SevenNet-0 (machine-learned potential) predicts that hexagonal CsNaPdSi₂ (No. 187) has a formation energy from the elements of 0.16 eV per atom.
MACE-MPA-0 (machine-learned potential) gives orthorhombic Ag₄Pt₃Sr₂ (No. 69) a formation energy from the elements of -0.45 eV per atom.
GGA-PBEsol predicts that tetragonal NiPdRh₄Zn₆ (No. 139) has a formation energy from the elements of -0.39 eV per atom.
r²SCAN gives triclinic Ag₅Sn₂ (No. 2) a formation energy from the elements of 0.07 eV per atom.
PET-OMAD-S (machine-learned potential) gives tetragonal Cs₂GeI₄ (No. 139) a formation energy from the elements of -1.19 eV per atom.
GGA-PBEsol gives rhombohedral Al₃PtTa₂ (No. 166) a formation energy from the elements of -0.60 eV per atom.
GGA-PBEsol gives Li2Al2SeTe3 (C2) a formation energy from the elements of -0.76 eV per atom.
GGA-PBEsol predicts that Hf3Co3Cu4 (P3m1) has a formation energy from the elements of 0.32 eV per atom.
r²SCAN gives tetragonal HfPt₅Y₄ (No. 123) a formation energy from the elements of -1.26 eV per atom.
r²SCAN predicts that tetragonal Al₅CoNi₄ (No. 123) has a formation energy from the elements of -0.66 eV per atom.
RPA@r²SCAN gives trigonal Au₂Ge₂ScY (No. 156) a formation energy from the elements of -0.80 eV per atom.
WC predicts that L12 Rh₃Ta has a formation energy from the elements of -0.61 eV per atom.
GGA-PBEsol gives WPtTe4 (P2/m) (remark: doubtful: it includes the strain energy of another functional's geometry) a formation energy from the elements of -0.08 eV per atom.
GGA-PBEsol predicts that rhombohedral NaScTe₂ (No. 166) has a formation energy from the elements of -1.19 eV per atom.
TPSS predicts that cubic F₃KPb (No. 221) has a formation energy from the elements of -2.43 eV per atom.
HSE gives trigonal C₂N₂Nb₃V (No. 156) a formation energy from the elements of -0.72 eV per atom.